Formula, Case, Functional, Remark, ZPVE correction to ΔE_rxn (separated products relative to separated reactants) [eV]
"Si(100)(2×1)-Cl, one Cl atop each dimer atom", "etch step (*Ge)SiCl3 + Cl(g) → *Ge• + SiCl4(g) (Cl• breaking the last Si-Ge back bond, from the Si side; once the site has reacted with 2 Cl2; Ge in place of three of the site's Si neighbours), in-plane supercell area: 1.18 nm2", r²SCAN+rVV10, includes the strain of a crowded layer; other bonds change too; without the halogen atom's spin-orbit coupling, 0.02